{"formula": "MnWO4", "sg": "P2/c", "xc": "SCAN", "net magnetization [μB/atom]": 0.83}
{"formula": "hexagonal Zr6FeGaSn", "sg": "P-6", "case": "(0001) plane strained biaxially by -3%", "xc": "DFT (PBEsol)", "average volume per atom [Å3/atom]": 19.6}